* Ga2Fe12Mn3Ba2 [R-3m, rhombohedral]: PBE E_f 0.31 eV atom⁻¹
* In3Ag3Mg2 [P-6m2, hexagonal]: PBEsol (remark: doubtful: it includes the strain energy of another functional's geometry) E_f -0.09 eV atom⁻¹
* AlGaO3 [I4/mcm, tetragonal]: PBE E_f -2.00 eV atom⁻¹
* CoNaCs2F6 [Fm-3m, cubic]: PBEsol E_f -2.45 eV atom⁻¹
* Hf4SiC [Imma, orthorhombic]: PBEsol E_f -0.36 eV atom⁻¹
* In3Te4 [Fd-3m, cubic]: PBE E_f -0.24 eV atom⁻¹
* TiCrCN [Pmmm, orthorhombic]: r²SCAN (remark: doubtful: it includes the strain energy of another functional's geometry) E_f -0.96 eV atom⁻¹
* C5Si7 [Cm, monoclinic]: PBE E_f 0.48 eV atom⁻¹
* L12-ordered PtFe3: SevenNet-0 (machine-learned potential) E_f -0.15 eV atom⁻¹
* V2RbCsF10 [Pmc21, orthorhombic]: PBE+U E_f -3.17 eV atom⁻¹
* ordered Cd0.5Zn0.5Te [R-3m, rhombohedral]: PBE E_f -0.21 eV atom⁻¹
* InAl3NAs3 [Cm]: optB88-vdW (remark: doubtful: it includes the strain energy of another functional's geometry) E_f -0.41 eV atom⁻¹
* Cd2CrGe2 [Imm2]: BLYP E_f 0.29 eV atom⁻¹
* TiCr3N [R-3m, rhombohedral]: MACE-MPA-0 (machine-learned potential) (remark: doubtful) E_f -0.25 eV atom⁻¹
* GaB4P4As [R3m]: r²SCAN E_f -0.26 eV atom⁻¹
* ScBiO3 [I4/mcm, tetragonal]: r²SCAN E_f -2.40 eV atom⁻¹